Simulation summary

compound, symmetry, case, method, remark, result
bare GaN(10-10), -, "ordered monolayer of the carboxylic acid C7H5F9O2 (R-COOH → RCOO* + H*, R = 1H,1H,2H,2H-perfluorohexyl, H* on a surface anion)", BEEF-vdW on rev-vdW-DF2 geometries, this kind of calculation missed its lab check, "packing density with the lowest energy per molecule (out of 2.03, 2.43 and 3.04) 3.04 molecules/nm²"
decomposition of SiH₂I₂* to SiHI₂* + H* over silicon-terminated tetragonal WSi₂(112) with preadsorbed chlorine (8.0 atoms/nm²), -, lateral cell area: 1.24 nm², RPBE//rev-vdW-DF2, "the surface itself rearranges; the layer rearranges into a lower form than its reference; the layer has a lower arrangement that the search missed; counts from the reactant's rearranged layer; the top may be too high, as its layer is in a higher form than the reactant's; may include a further rebuilding of the surface; no saddle was found on the path; the reactant is unbound in this method, so this means little", energy of the proposed path's top above the adsorbed reactant 2.12 eV
vacuum-separated Hf₀.₅Zr₀.₅O₂ (101) slab containing 6 cation planes and constructed from the tetragonal structure (space group P42/nmc), -, "indexed on a 3.6 × 3.6 × 5.2 Å cell, Hf and Zr in alternate planes, with 2 H2O taken up on each face, doped with 2 La for Hf and 1 O vacancy per 45 Å² cell, dopants in the middle layers", r²SCAN+rVV10, not checked against measurements; the doped film is only metastable; sensitive to the arrangement of H, mean change on doping in the bond vectors of cation layer 1 (counted from the face with the higher vacuum level before doping) 0.06 Å; mean change on doping in the bond vectors of cation layer 2 (counted from the face with the higher vacuum level before doping) 0.22 Å; mean change on doping in the bond vectors of cation layer 3 (counted from the face with the higher vacuum level before doping) 0.50 Å; mean change on doping in the bond vectors of cation layer 4 (counted from the face with the higher vacuum level before doping) 0.32 Å; mean change on doping in the bond vectors of cation layer 5 (counted from the face with the higher vacuum level before doping) 0.11 Å; mean change on doping in the bond vectors of cation layer 6 (counted from the face with the higher vacuum level before doping) 0.06 Å
a single Fe adatom on bare MgO(100), -, -, transition-state theory on PBEsol with r²SCAN+rVV10's prefactor, the same calculation in r2SCAN+rVV10 missed its lab check on barriers, rate per path of hopping in the easiest direction (25 °C) 2.1 s⁻¹; rate per path of hopping in the easiest direction (100 °C) 540 s⁻¹; rate per path of hopping in the easiest direction (250 °C) 300000 s⁻¹; rate per path of hopping in the easiest direction (400 °C) 9.7e+06 s⁻¹
"thermal ALD of Rh on Rh(100) from Rh(C2H4)2(acac), then H2", -, "doses: 10 Pa for 2 s then 100 Pa for 10 s, with 5 s purges, acac: acetylacetonate", a mean-field microkinetic model on rev-vdW-DF2 (worse than guessing on published processes), "this model missed its lab check; the model has no sink for the precursor's carbon, so any that stays limits growth; rests on which adsorbates are assumed to crowd each other; the precursor may go on decomposing, so the real window may end far lower; the film may be impure", lowest temperature of the ALD window (scanned from 50 to 400 °C) 225 °C
ferroelectric Pca2_1 ZrO₂(111) film sandwiched between Ru(0001) electrodes under short-circuit conditions, -, "6 cation planes thick, hcp Ru strained to fit the film, abrupt single-domain model, polarization counted from cubic fluorite, with 1 O added for each outermost cation at its top interface, polarized away from the top interface", RPBE on r²SCAN+rVV10 geometries, not checked against measurements, out-of-plane electric field in the film (negative if it opposes the polarization) -3.0 MV/cm
N_O point defect close to the interface of amorphous Al₂O₃ on amorphous InGaZnO₄, -, 0.2 Å into the a-InGaZnO₄ from interface 1, HSE06 hybrid DFT, one site in one model; shallow levels aren't counted; includes a wider rearrangement of the stack; a more oxidized form may be more stable; its depth differs with its charge, stable charge with the Fermi level at the VBM of amorphous InGaZnO4 5 e
α-cristobalite SiO2(101) with 4.9 single silanols per nm², -, "band of the O-H stretch of OH bonded to Hf (the 2nd highest in wavenumber of 3 such; one mode per cell) at the reacting site after the step O-Hf(NEtMe)(OH)2* + H2O → O-Hf(OH)3* + HNEtMe (earlier: Hf(NEtMe)4 binds at O-H and loses NEtMe as HNEtMe, then H2O replaces the grafted group's NEtMe with OH, releasing HNEtMe (twice)), 1.6 nm² cell", r²SCAN+rVV10, the product may have lower forms, mean length of the stretching bonds 0.959 Å; Cartesian force constant between the bond's two atoms (along the bond) 51.2 eV/Å²
"transfer of one hydrogen atom from SiH₃CH₃* to the surface, leaving SiH₂CH₃*, on NiSi(111) (Ni/Si-terminated, 5.2 preadsorbed CH₃/nm²)", -, lateral cell area: 1.16 nm², harmonic transition-state theory on r²SCAN+rVV10//rev-vdW-DF2, the same calculation in rev-vdW-DF2 missed its lab check on clean surfaces' barriers; DFT didn't follow the whole path, "log10 of the forward rate constant in s⁻¹ (200 °C) 6.1; log10 of the forward rate constant in s⁻¹ (300 °C) 6.8; log10 of the forward rate constant in s⁻¹ (400 °C) 7.3; log10 of the backward rate constant in s⁻¹ (300 °C, per site at unit coverages) 6.8"
Si3Ge (P-4m2) with C on 1.04% of the Si sites (3.8×10²⁰ cm⁻³), -, "ordered alloy, periodic array of neutral dopants, site beside 4 Si, at the undoped r2SCAN lattice, site symmetry -42m, no spin-orbit coupling", TASK on r²SCAN geometries, "the same calculation in HSE06 missed its lab check; another form is close in energy, and other methods may prefer it", calculated change in the band gap on doping (between the host-like band edges) -0.021 eV
gaseous SnH2(NHMe2), -, name: (dimethylamine)dihydridotin, G0W0@ωB97X-D3(BJ)//ωB97X-D3(BJ), not checked against measurements, "binding energy of occupied level 8 (counted from the highest, with levels of like energy grouped) 17.0 eV; binding energy of occupied level 9 (counted from the highest, with levels of like energy grouped) 18.0 eV; binding energy of occupied level 10 (counted from the highest, with levels of like energy grouped) 22.1 eV; binding energy of occupied level 11 (counted from the highest, with levels of like energy grouped) 24.0 eV; binding energy of occupied level 12 (counted from the highest, with levels of like energy grouped) 29.6 eV"
AlN, -, "S(N)-Ti(Al) complex, charge +1, spin 1/2, about Cs symmetry, nucleus: Ti with 4 N at 1.91 to 2.38 Å and 1 S at 2.36 Å, part of the defect and with the most spin", PBEsol on HSE06 geometries, -, net spin on the atom (in its Voronoi cell) 0.745 electrons
glassy GeSe₂, -, "reaction Ge-Se + H2O → Ge-OH + H-Se of one molecule with one Ge-Se bond, prior to exposure to the molecule, single site chosen for low TS energy: bond length 2.34 Å, attacked Ge bound to 4 Se, leaving Se bound to 2 Ge at 103° to the bond", r²SCAN+rVV10, a learned potential made the glass, Bader charge of the attacked Ge 1.00 e; Bader charge of the leaving Se -0.48 e
selenium substituting for sulfur in a free-standing black-phosphorus-like puckered GeS monolayer, -, -, HSE06 hybrid DFT, the defect holds the carrier little better than the perfect sheet does; one charge is never the lowest in HSE06 (negative U); an unsure charge correction; such values missed their lab check, transition level above valence band (-1/-2) 2.74 eV; transition level below conduction band (-1/-2) -0.28 eV; transition level relative to the vacuum level (-1/-2) -2.85 eV
formation of Nb(CH₂)(CH₃)₂Cl₂ and HCl from Nb(CH₃)₃Cl₂ and a free Cl atom via gas-phase abstraction, -, -, transition-state theory with Eckart tunneling on CCSD(T)//ωB97X-D3(BJ), "not checked against measurements; its basis overbinds saddles with such heavy atoms, so the barrier is probably too low", "log10 of the rate constant in cm³ molecule⁻¹ s⁻¹ (100 °C, high-pressure limit) -10.2; log10 of the rate constant in cm³ molecule⁻¹ s⁻¹ (200 °C, high-pressure limit) -10.5; log10 of the rate constant in cm³ molecule⁻¹ s⁻¹ (300 °C, high-pressure limit) -10.6; log10 of the rate constant in cm³ molecule⁻¹ s⁻¹ (400 °C, high-pressure limit) -10.6"
diamond cubic Si, Fd-3m, "Au on Si's site next to interstitial C, net spin 1 μB at charge 0 and 0 μB at charge -1", HSE06 hybrid DFT, the spin is unsure; the same atoms are lower as another defect; may be a broken-symmetry spin state; such values missed their lab check, emission width at 0 K (electron capture at charge 0) 0.11 eV; emission width at 0 K (hole capture at charge -1) 0.10 eV
monoclinic HfO2, P21/c, "Nb on Hf's site, charge 0, spin 1/2, about C1 symmetry, nucleus: O with 1 Nb at 2.00 Å and 2 Hf at 2.07 to 2.13 Å, 2.0 Å from the atom with the most spin", r²SCAN on HSE06 geometries, "the sign means little, as η is near 1", quadrupole coupling eQVzz/h of ¹⁷O 1.45 MHz
exit-channel complex of the protolysis InCl₂I(g) + HI(g) → InClI₂(g) + HCl(g), -, S = 0, PW6B95-D3(BJ)//ωB97X-D3(BJ), not checked against measurements, enthalpy at 298 K relative to the separated reactants -55.1 kJ/mol
GaP, -, "point defect Sᵢ, lowest-energy structure on the migration pathway", r2SCAN meta-GGA, not checked against measurements, relaxation volume (charge 0) 22.0 Å³
adsorbed CH₃C(O)CHC(CH₂)O on Al/Ru-terminated RuAl(110), -, -, rev-vdW-DF2, -, shortest bond from adsorbate C to surface Ru 2.10 Å; shortest bond from adsorbate C to surface Al 2.55 Å; shortest bond from adsorbate O to surface Al 1.86 Å; shortest bond from adsorbate O to surface Ru 2.23 Å; longest C-C bond length within the adsorbate 1.50 Å; longest C-O bond length within the adsorbate 1.42 Å
B_Ta in a-Ni₅₀Ta₅₀, -, avg. over sites, RPBE on r²SCAN geometries, not checked against measurements; a learned potential made the glass; some hops differ from the host atom's; only 1 site gave a value; sites were chosen for an easy hop of the host's atom, binding energy to a neighbouring Ta vacancy (positive if they attract) -0.24 eV
amorphous Ga-Zn oxide (Ga:Zn = 5:1), -, nearest metal to an H on metal at an O vacancy holding two H (charge 0), LAK on r²SCAN geometries, such values missed their lab check; a learned potential made the glass; some sites include a lasting rearrangement of the glass, size of the quadrupole coupling C_Q of ⁷¹Ga (mean over the 6 sites where it's bonded to 4 O and 1 H) 19.3 MHz
amorphous Ga-Zn oxide (Ga:Zn = 1:2), -, "Ga atom (bonded to 4 O; 3.89 Å from the defect) at interstitial H (charge +1; as a hydroxyl; nearest metals Zn at 2.4 Å, Zn at 2.5 Å, Ga at 2.6 Å, Zn at 2.7 Å and Ga at 3.4 Å)", LAK on r²SCAN geometries, such values missed their lab check; a learned potential made the glass; includes a lasting rearrangement of the glass, quadrupole coupling C_Q of ⁷¹Ga 11.3 MHz
"TiF₄ + In(CH₃)₃ → Ti(CH₃)F₃ + In(CH₃)₂F TS (ligand exchange, gas phase)", -, singlet pathway, ωB97X-D3(BJ), -, Ti-F distance (breaking bond) 1.92 Å; Ti-F Mayer bond order (breaking bond) 0.57; In-C distance (breaking bond) 2.38 Å; In-C Mayer bond order (breaking bond) 0.36; Ti-C distance (forming bond) 2.32 Å; Ti-C Mayer bond order (forming bond) 0.69
amorphous InGaZnO₄ surface with 6.9 OH groups per nm², -, "band of the Ga-O stretch of O bonded to Ga and W (mixed with the W-O stretch of O bonded to Ga and W; one mode per cell) at the reacting site after the step O-WF5* + H2O → O-WF4(OH)* + HF (earlier: WF6 binds at O-H and loses F as HF), A_cell = 1.2 nm²", DFT (PBEsol), "not checked against measurements; one small patch, and a learned potential made the glass; the product may have lower forms; less sure, as it couples to atoms that were held", "infrared intensity (per cell, field normal to the surface) 12 km/mol"
CH3 adsorbed on Si-terminated MnP-type RhSi(011) (axes b < a < c) precovered with 8.8 CH3 per nm², -, lateral cell area: 1.58 nm², r²SCAN+rVV10//rev-vdW-DF2, the same calculation in rev-vdW-DF2 missed its lab check on clean surfaces; the layer rearranges into a lower form than its reference; the search may have missed a lower arrangement of the layer, adsorption energy (negative if bound) -1.33 eV; change in adsorption energy from the clean surface (positive if weaker) 1.26 eV
"Ca+Ti co-substituted rocksalt Al₀.₆₇Sc₀.₃₃N (cation-site fractions: 2.08% Ca, 2.08% Ti)", -, "fully relaxed, single Al₃₀Sc₁₆TiCaN₄₈ SQS", DFT (PBEsol), not checked against measurements, lattice constant a 4.233 Å
ZrSi₂, Cmcm, point defect Liᵢ, optB86b-vdW on r²SCAN geometries, not checked against measurements, solution energy (against bulk Li) 0.86 eV
rutile SnO₂, P4₂/mnm, "point defect Ni(Sn), charge -1, spin 3/2, about D2h symmetry, nucleus: Ni with 6 O at 2.00 to 2.03 Å, part of the defect and with the most spin", HSE06 hybrid DFT, "transition-metal guests' couplings missed their lab check; the ground state is unsure; much of the isotropic part may be the PAW potential's error; the orbital term is left out, and may be large", isotropic ⁶¹Ni hyperfine coupling a 72.9 MHz
an Al vacancy near the interface of Si3N4 on the polar faces of Al0.25Ga0.75N, -, "5.8 Å into the Al0.25Ga0.75N from interface 1, the metal face, (0001), of Al0.25Ga0.75N against Si3N4, at a site bonded to 4 N", HSE06 hybrid DFT, one site in one model, "net spin moment (charge state -3) 0.00 μB; shortest distance across the vacancy, N-N (charge state -3) 3.47 Å"
"vacancy-compensated Tb-doped Hf₀.₅Zr₀.₅O₂ in the antipolar Pbca structure, 6.25% Tb on cation sites, 1.56% V_O on O sites", -, "fully relaxed, single Hf₁₅Zr₁₅Tb₂O₆₃ SQS", r2SCAN meta-GGA, not checked against measurements; 4f levels left out, calculated band gap (counting any defect levels) 4.0 eV
HCOOH* → COOH* + H* step on the (10-15) facet of Ru precovered with 2.2 TMM per nm², -, "1.35 nm² cell, tmm: trimethylenemethane", harmonic transition-state theory on RPBE//rev-vdW-DF2, "the layer has a lower arrangement that the search missed; the barrier may be too high, as the path starts above the reactants' lowest state; counts from the reactant's rearranged layer; the top may be too high, as its layer is in a higher form than the reactant's; the search may have missed a lower arrangement of the layer; any barrier to entering the layer is left out", "log10 of the reaction probability per collision from the gas (300 °C, if the layer doesn't block it) -4.5"